r2SCAN+rVV10 gives the reaction [C6H5N]H* + AlH3(NMe3) → [C6H5N]AlH2(NMe3)* + H2 (AlH3(NMe3) = trihydrido(trimethylamine)aluminium) at a full inhibitor layer of aniline (bound by aniline → C6H6N* + ½ H2; 4.5 per nm²) on pristine TiN(100) (1.78 nm² cell) a saddle-point distance dTS between the reacting H atoms of 1.03 Å, a reacting Al-N distance at the transition state of 1.94 Å, a reacting N-H distance at the transition state of 1.31 Å and a reacting Al-H distance at the transition state of 1.86 Å.